First-principles data

rock-salt InP [Fm-3m], spin-orbit: if heavy by isotropic Eliashberg theory in r²SCAN -> superconducting temperature by isotropic Eliashberg theory 11.7 K